Computed values

optB88-vdW//rev-vdW-DF2 predicts that the reaction Rh(EtCp)(cod)* → Rh(cod)* + (EtCp)* on Rh(111) precovered with 5.7 NH per nm² (1.57 nm² cell, cod: 1,5-cyclooctadiene) (remark: the same calculation in rev-vdW-DF2 missed its lab check on clean surfaces' barriers; the saddle is mainly another motion than the bond's breaking) has an ETS − EIS, with the adsorbed reactant as initial state of 1.32 eV. harmonic transition-state theory on rev-vdW-DF2 predicts that the surface reaction CH3N(CH3)CH2CH(a) → N(CH3)2(a) + CH2CH(a) on NiSi(010) terminated by both Ni and Si atoms (cell with b < a < c) (remark: this method missed its lab check on barriers) has a log10 of the rate constant of the forward reaction in s⁻¹ at 200 °C of 5.6, a log10 of the rate constant of the forward reaction in s⁻¹ at 300 °C of 7.1, a log10 of the rate constant of the forward reaction in s⁻¹ at 400 °C of 8.2 and a log₁₀(k_−1/s⁻¹), reverse step, per site with θ = 1 for each reacting adsorbate, T = 300 °C of 1.6.